First-principles data

α-cristobalite SiO<sub>2</sub> (101) face, 4.9 single silanols per square nanometre, after adding 3.7 HCl units per square nanometre, recoil ejection of H from the surface, kick along the outward normal to the H atom and not to its ligands, which has 1 H-Cl bond to the surface or its ligands and lies 0.40 Å below the highest atom, 1.63 nm² cell at 0 K; HSE06 on r²SCAN geometries (remark: not checked against measurements); energy required to fully detach neutral H without re-optimisation of any atomic positions: 4.49 eV
1L MoS<sub>2</sub> with 1.4 F_S substitutions per nm², recoil ejection of Mo from the surface, kick along the outward normal to the Mo atom, which has 5 Mo-S and 1 Mo-F bonds to the surface and lies 1.58 Å below the highest atom, 1.40 nm² cell at 0 K; PBEsol on r²SCAN geometries (remark: not checked against measurements); energy required to fully detach neutral Mo without re-optimisation of any atomic positions: 13.34 eV
GaN(10-10) with OH on all top-layer Ga sites and H on all top-layer N sites, one per site, recoil ejection of OH from the surface, kick along the outward normal to the group OH as a whole, which has 1 O-Ga bond to the surface and whose O lies 0.48 Å below the highest atom, 0.99 nm² cell at 0 K; r²SCAN+rVV10 on r²SCAN geometries (remark: not checked against measurements); frozen-geometry removal energy E<sub>rem</sub> of neutral OH: 5.02 eV
Si(110) with one H on every top Si atom and 4.8 per nm² of further H added, recoil ejection of H from the surface, kick along the outward normal to the H atom, which has 1 H-Si bond to the surface and is outermost, 1.25 nm² cell at 0 K; r²SCAN+rVV10 on r²SCAN geometries (remark: the same calculation in r2SCAN missed its lab check on differences between elements' cohesive energies); energy required to fully detach neutral H without re-optimisation of any atomic positions: 3.82 eV
4H-SiC(0001) with one H on each top Si atom, recoil ejection of H from the surface, kick along the outward normal to the H atom, which has 1 H-Si bond to the surface and is outermost, 0.98 nm² cell at 0 K; PBEsol on r²SCAN geometries (remark: not checked against measurements); energy required to fully detach neutral H without re-optimisation of any atomic positions: 3.92 eV
fluorinated (-111) surface of monoclinic HfO<sub>2</sub> with 18.3 fluorine atoms per square nanometer, recoil ejection of F from the surface, kick 25° from the outward normal at a random open azimuth to the F atom, which has 1 F-Hf bond to the surface and is outermost, 1.31 nm² cell at 0 K; RPBE on r²SCAN geometries (remark: not checked against measurements); energy required to fully detach neutral F without re-optimisation of any atomic positions: 6.79 eV
initially clean Ru(0001) with 1.3 S atoms added per nm², recoil ejection of S from the surface, kick along the outward normal to the S atom, which has 3 S-Ru bonds to the surface and is outermost, 0.76 nm² cell at 0 K; r²SCAN+rVV10 on r²SCAN geometries (remark: the same calculation in r2SCAN missed its lab check on differences between elements' cohesive energies); energy required to fully detach neutral S without re-optimisation of any atomic positions: 6.27 eV
initially clean Cu(110) with 8.4 Cl atoms added per nm², recoil ejection of Cl from the surface, kick along the outward normal to the Cl atom, which has 3 Cl-Cu bonds to the surface and lies 0.41 Å below the highest atom, 0.72 nm² cell at 0 K; r²SCAN (remark: this method missed its lab check on differences between elements' cohesive energies); energy required to fully detach neutral Cl without re-optimisation of any atomic positions: 3.17 eV